Sn5TeSe5 (space group P-1), neutral Sn-site vacancy (site 1 of 3), 33 atoms per supercell, pure elements as reference by r2SCAN+SOC (remark: doubtful: it includes the strain energy of another functional's geometry) → energy of formation 0.29 eV
ordered PbSe0.25Te0.75 (space group C2/m), neutral Pb-site vacancy (site 2 of 5), 48 atoms per supercell, pure elements as reference by PET-MAD-S 1.6 (machine-learned potential) → energy of formation 0.77 eV
Ta2Nb2VN5 (space group P-6m2), neutral vanadium-on-Ta antisite defect, 40 atoms per supercell, pure elements as reference by r2SCAN+D3(BJ)-ATM → energy of formation 0.20 eV
Ti3WGeSi7 (space group P2), neutral Ge-on-Si antisite defect (site 7 of 7), 36 atoms per supercell, pure elements as reference by PBEsol → energy of formation 0.50 eV
Nb2Pt3S6Se4 (space group P3m1), neutral S-site vacancy (site 1 of 6), 45 atoms per supercell, pure elements as reference by vdW-DF3-opt2 (remark: doubtful: it includes the strain energy of another functional's geometry) → energy of formation 2.10 eV
RhCu5 (space group R32), neutral Rh-site vacancy, Cu-rich limit, 24-atom supercell by r2SCAN → energy of formation 1.22 eV
BaMoO3 (space group P63/mmc), neutral Ba vacancy (site 1 of 2), 40-atom cell, from the pure elements by r2SCAN → energy of formation 5.00 eV
In2AlN3 (space group P3m1), neutral N-site vacancy (site 4 of 6), 36 atoms per supercell, pure elements as reference by LDA (remark: doubtful: it includes the strain energy of another functional's geometry) → energy of formation 2.93 eV